Simulation summary

| formula | system | method | remark | Ta-Cl bond length (min) [Å] | largest bond length d(Ta–Cl) [Å] | shortest Ta–O_surf bond distance [Å] | max. Ta-O bond length (adsorbate-substrate) [Å] | vertical offset Δz from the highest non-H atom of the pre-adsorption surface [Å] |
|---|---|---|---|---|---|---|---|---|
| pristine β-Ga2O3(010) | Ta atom (in Cl4Ta; bonded to 4 Cl, and to 2 O of the surface) of reacted TaCl5 (split into Cl4Ta (on Ga and O) and Cl (on Ga)), coverage = 0.73/nm2 | r²SCAN+rVV10 | the surface is metastable, as it has a lower form; other products may be lower | 2.34 | 2.71 | 1.83 | 1.85 | 1.6 |